r²SCAN predicts that potassium tetrafluorochlorate (KClF4) (I4/mcm, No. 140) has a bulk modulus of 25 GPa. r²SCAN+U predicts that CuNi2AsO6 (R3, No. 146) has a bulk modulus of 197 GPa. r²SCAN gives HfNiPt (P4/nmm, No. 129) a bulk modulus of 198 GPa. r²SCAN gives NaBa3Ir2O9 (P63/mmc, No. 194) a bulk modulus of 91 GPa. r²SCAN predicts that ScZr2B6 (P6/mmm, No. 191) has a bulk modulus of 228 GPa. r²SCAN predicts that Zr2Pd3Au4 (C2/m, No. 12) has a bulk modulus of 169 GPa. r²SCAN gives Y3RuIn3Ge2 (P-62m, No. 189) a bulk modulus of 88 GPa. r²SCAN+U+rVV10 gives ZnMn3O7 (R-3) a bulk modulus of 120 GPa. r²SCAN+U gives FeAl2(PO4)3 (P1, No. 1) a bulk modulus of 11 GPa. r²SCAN predicts that BaIr2BP (I4mm, No. 107) has a bulk modulus of 109 GPa. r²SCAN predicts that Sc2NiAuC (P4/mmm) has a bulk modulus of 140 GPa. r²SCAN gives CrFe2Ni (I4/mmm, No. 139) a bulk modulus of 156 GPa.